{"compound": "rock-salt MgO(100) deposited on orthorhombic Al₄CO₄(010)", "method": "r2SCAN+rVV10 with HSE06 band edges", "ΔE_v (MgO relative to Al₄CO₄) [eV]": 0.531, "ΔE_c (MgO relative to Al₄CO₄) [eV]": 2.01}
{"compound": "chalcopyrite CuInTe₂(110) deposited on chalcopyrite ZnSnSb₂(110)", "method": "r2SCAN+rVV10 with HSE06 band edges", "ΔE_v (CuInTe₂ relative to ZnSnSb₂) [eV]": -0.400, "ΔE_c (CuInTe₂ relative to ZnSnSb₂) [eV]": 0.0691}
{"compound": "rhombohedral KHoS₂(10-14) deposited on orthorhombic Si₂N₂O(110)", "method": "r2SCAN+rVV10 with HSE06 band edges", "remark": "4f levels left out", "ΔE_v (KHoS₂ relative to Si₂N₂O) [eV]": 1.00, "ΔE_c (KHoS₂ relative to Si₂N₂O) [eV]": -2.47}
{"compound": "zinc-blende ZnTe(111)B deposited on trigonal CaCd₂As₂(0001)", "method": "r2SCAN+rVV10 with HSE06 band edges", "ΔE_v (ZnTe relative to CaCd₂As₂) [eV]": -1.03, "ΔE_c (ZnTe relative to CaCd₂As₂) [eV]": 0.103}
{"compound": "rhombohedral Sb₂Te₃(0001) deposited on trigonal ZrSe₂(0001)", "method": "r2SCAN+rVV10 with HSE06 band edges", "ΔE_v (Sb₂Te₃ relative to ZrSe₂) [eV]": 0.767, "ΔE_c (Sb₂Te₃ relative to ZrSe₂) [eV]": 0.133}
{"compound": "I4/mmm Sr2TiO4(001) on I-43m Li3NbO4(100)", "method": "r2SCAN+rVV10 with HSE06 band edges", "ΔE_v (Sr₂TiO₄ relative to Li₃NbO₄) [eV]": 0.595, "ΔE_c (Sr₂TiO₄ relative to Li₃NbO₄) [eV]": -1.35}
{"compound": "orthorhombic Pb₃O₄(100) deposited on cubic SrF₂(111), fit 2", "method": "r2SCAN+rVV10 with HSE06 band edges", "ΔE_v (Pb₃O₄ relative to SrF₂) [eV]": 3.52, "ΔE_c (Pb₃O₄ relative to SrF₂) [eV]": -3.80}
{"compound": "cubic Li₂AgSb(110) deposited on trigonal SiO₂(01-11)", "method": "r2SCAN+rVV10 with HSE06 band edges", "ΔE_v (Li₂AgSb relative to SiO₂) [eV]": 5.49, "ΔE_c (Li₂AgSb relative to SiO₂) [eV]": -1.71}